DFT results

r2SCAN run on Cu6AlSn (space group Pmm2) finished: reflectance (450 nm) = 54 %, reflectance (550 nm) = 33 %, reflectance (633 nm) = 72 %, reflectance (650 nm) = 77 %
r2SCAN run on MgPt2In2 (space group #59) finished: field gradient Vzz (Mg) = 1.14 ×10²¹ V/m², field gradient's asymmetry (Mg) = 0.87, quadrupole coupling size (Mg) = 5.49 MHz, highest NQR line (Mg) = 1.48 MHz
r2SCAN run on Co3SnB (space group Pm-3m) finished: volume = 11.5 Å³ per atom
r2SCAN+rVV10 shifted to the HSE06 gap run on Li3Ho2YTe6 (space group C2/m) finished: refractive index at 589 nm (perpendicular to the ab plane) = 2.95, refractive index at 589 nm (along b) = 3.20, refractive index at 589 nm (along a) = 3.20
r2SCAN+rVV10 run on Dy2SiAt2 (space group #166) finished: formation energy = -1.18 eV per atom
r2SCAN run on Ni2TaGa (space group #194) finished: magnetic moment = 0.05 μB per atom
r2SCAN+rVV10 run on Sn4SbTe7 (space group P-3m1) finished: colour CIELAB (L*) = 80, colour CIELAB (a*) = 1, colour CIELAB (b*) = 0.00, colour CIELAB (C*) = 1
r2SCAN+rVV10 run on In2SnBi3 (space group #11) finished: width of hyperbolic range = 0.00 eV, mean interband ε2 from 800 to 2500 nm = 90
r2SCAN+rVV10 run on Bi2MnTe4 (space group #12) finished: elastic constant (C44) = 4.1 GPa, elastic constant (C55) = 16.6 GPa, elastic constant (C66) = 30.7 GPa, elastic constant (C15) = -1.3 GPa, elastic constant (C25) = 1.2 GPa, elastic constant (C35) = 0.5 GPa
r2SCAN run on CrRh5Pt6 (space group #71) finished: plasma frequency = 5.73 eV, rms Fermi velocity = 3.84 ×10⁵ m/s, resistivity times mean free path = 6.52 ×10⁻¹⁶ Ω m², lowest plasma frequency = 5.57 eV, highest plasma frequency = 5.84 eV, resistivity times mean free path along best axis = 6.29 ×10⁻¹⁶ Ω m²
r2SCAN run on MnCu5Zn6 (space group Immm) finished: states at the Fermi level per eV per atom of its element (Mn 3d) = 0.66, states at the Fermi level per eV per atom of its element (Cu 3d) = 0.076, states at the Fermi level per eV per atom of its element (Zn 3d) = 0.007
r2SCAN run on K3TlY2O6 (space group C2/m) finished: electron density of states mass = 0.59 m_e, effective density of conduction states at 300 K = 1.1e+19 per cm³, distance to the next conduction band = 3.36 eV, hole mass = 4.9 m_e, hole density of states mass = 14 m_e, effective density of valence states at 300 K = 1.3e+21 per cm³
r2SCAN run on B2 HfPt (space group Pm-3m) finished: plasma frequency = 7.00 eV, rms Fermi velocity = 6.98 ×10⁵ m/s, resistivity times mean free path = 7.11 ×10⁻¹⁶ Ω m²
r2SCAN run on ScMg4Au5 (space group P4/mmm) finished: absorption of a small sphere in water (400 to 700 nm) = 16 μm²/μm³, absorption of a small sphere in water (700 to 1350 nm) = 2.7 μm²/μm³
r2SCAN run on La3NiGa10 (space group #47) finished: interband ε2 (3 eV) = 19, interband ε2 (5 eV) = 8.3
r2SCAN run on MgIn12Bi3 (space group #123) finished: plasma frequency = 5.67 eV, rms Fermi velocity = 8.90 ×10⁵ m/s, resistivity times mean free path = 14.9 ×10⁻¹⁶ Ω m², lowest plasma frequency = 5.50 eV, highest plasma frequency = 6.00 eV, resistivity times mean free path along best axis = 14.4 ×10⁻¹⁶ Ω m²
HSE06 run on Li2NpBr6 (space group #162) finished: theoretical least direct gap = 3.00 eV
r2SCAN+rVV10 run on La2MgGaSe5 (space group #36) finished: volume = 24.5 Å³ per atom
r2SCAN run on Mg2PtGa6 (space group C2/m) finished: colour CIELAB (L*) = 87, colour CIELAB (a*) = 0.00, colour CIELAB (b*) = 3, colour CIELAB (C*) = 3
r2SCAN run on CsNdP4O12 (space group #4) finished: nearest neighbours (P–O) = 1.47 Å, nearest neighbours (Nd–O) = 2.38 Å, nearest neighbours (Cs–O) = 3.03 Å
r2SCAN+rVV10 run on suredaite (PbSnS3) finished: gap slope with pressure = -87.2 meV/GPa, theoretical gap slope with log volume = 2.98 eV, theoretical least direct gap slope with log volume = 3.29 eV, hydrostatic bulk modulus = 34.2 GPa
r2SCAN run on La2In8Sn (space group #123) finished: width of hyperbolic range = 0.00 eV, mean interband ε2 from 800 to 2500 nm = 61
r2SCAN run on BaSrNb4O12 (space group #123) finished: field gradient Vzz (Ba) = 1.42 ×10²¹ V/m², field gradient's asymmetry (Ba) = 0.00, quadrupole coupling size (Ba) = 8.09 MHz, highest NQR line (Ba) = 4.04 MHz, field gradient Vzz (Sr) = -0.66 ×10²¹ V/m², field gradient's asymmetry (Sr) = 0.00
r2SCAN run on Sc3RhPdGa3Ge (space group P-6) finished: interband ε2 (0.5 eV) = 29, interband ε2 (0.75 eV) = 32, interband ε2 (1 eV) = 31, interband ε2 (1.25 eV) = 21, interband ε2 (1.5 eV) = 29, interband ε2 (2 eV) = 23